Calculated properties

When RbKHfTaON3 in Pbca (elements: electronegative) is calculated with r2SCAN, the energy of the cheapest swap of the two most electronegative elements is 0.36 eV.